Ru4RhAl5 (space group P4/mmm), (101) surface, 8.7 Å film | DFT-LDA (remark: doubtful: it includes the strain energy of another functional's geometry) | surface energy σ 2.96 J/m²